Computed values

- wurtzite aluminum nitride (P6₃mc, #186), O substituting for N paired with Li substituting for Al (O_{N}–Li_{Al}), charge 0, spin 1/2, about Cs symmetry, nucleus: N with 4 Al at 1.88 to 1.89 Å, 2.9 Å from the atom with the most spin: HSE06 hybrid DFT ¹⁴N Fermi contact hyperfine constant 3.19 MHz, axial part b of the ¹⁴N hyperfine interaction (A∥ = a_iso + 2b) 2.47 MHz, ¹⁴N nuclear quadrupole coupling constant 0.20 MHz, asymmetry of the EFG tensor 0.31, spin density integrated over the atom's Voronoi cell 0.042 electrons, l = 0 projected spin population in the atom's PAW sphere 0.002 electrons